First-principles data

Formula & System & Theory & Result \\
\hline
gaseous Ta(SH)3⁻ & doublet, rearranged, anion of: tris(sulfanyl)tantalum & ωB97X-D3(BJ) & shortest Ta-S distance 2.191 Å \\
gaseous Ta(SH)5⁺ & doublet, cation of: pentakis(sulfanyl)tantalum & ωB97X-D3(BJ) & shortest Ta-S distance (center to ligand) 2.307 Å; longest Ta-S distance (center to ligand) 2.503 Å; smallest S-Ta-S angle 64 degrees; largest S-Ta-S angle 144 degrees \\